bare NiSi(010), in the setting Pnma, whose b is the shortest axis versus amorphous SiO2 with 4.1 OH per nm², initial uptake of HfCl4 after the inhibitor aniline (100 Pa; a layer with a one-molecule gap in each cell wherever it stays), precursor at 10 Pa | transition-state theory on optB88-vdW//r2SCAN+rVV10 (no better than guessing on published processes) (remark: r2SCAN+rVV10 missed its lab check on sticking probabilities; first steps on ideal surfaces, not a film's selectivity; one patch of a glass that a learned potential made; the limits are for a further step that takes 1 s or no time; the slab has a lower form; this approach missed its lab check on selectivity; uptake on NiSi(010) may be too low) | lower bound on log10 of the NiSi(010):SiO<sub>2</sub> uptake-rate ratio at 150 °C: -6.0 | lower bound on log10 of the NiSi(010):SiO<sub>2</sub> uptake-rate ratio at 250 °C: -8.2 | lower bound on log10 of the NiSi(010):SiO<sub>2</sub> uptake-rate ratio at 350 °C: -9.5 | upper limit of the base-10 logarithm of the uptake rate on NiSi(010) relative to SiO<sub>2</sub> at 150 °C: 0.0 | upper limit of the base-10 logarithm of the uptake rate on NiSi(010) relative to SiO<sub>2</sub> at 250 °C: 0.0 | upper limit of the base-10 logarithm of the uptake rate on NiSi(010) relative to SiO<sub>2</sub> at 350 °C: 0.1